- V2AlC (space group P63/mmc), H migration by the interstitial mechanism: r2SCAN meta-GGA (remark: not checked against measurements) migration energy E_m within the (001) plane excluding ZPE 0.40 eV, (001) in-plane migration barrier with zero-point correction 0.44 eV
- trigonal Ta2N (tantalum nitride) (space group P-31m), diffusion of interstitial Cl, in its equilibrium configuration Cl kicks out a host N atom and occupies its site: r2SCAN meta-GGA (remark: not checked against measurements; the lowest interstitial has a host atom off its site, which may take a high barrier to reach; the small cell strains the saddle, raising its energy; reaching this path from the most stable site may cost more) migration energy E_m within the (001) plane excluding ZPE 0.55 eV, (001) in-plane migration barrier with zero-point correction 0.54 eV
- NiSi (space group Pnma), Cl migration by the interstitial mechanism, at rest Cl takes a site of Si and pushes that atom out: PBEsol on rescaled r²SCAN geometries (remark: not checked against measurements; the small cell strains the interstitial, raising its energy; the small cell strains the saddle, raising its energy; an unconverged hop may be higher; a lower path may have been missed; reaching this path from the most stable site may cost more) migration energy E_m within the (001) plane excluding ZPE 1.44 eV, diffusion barrier in the (001) plane with r2SCAN zero-point correction 1.44 eV
- trigonal Ta2C (tantalum carbide) (space group P-3m1), diffusion of interstitial H: r2SCAN meta-GGA (remark: not checked against measurements) migration energy E_m within the (001) plane excluding ZPE 0.47 eV, (001) in-plane migration barrier with zero-point correction 0.44 eV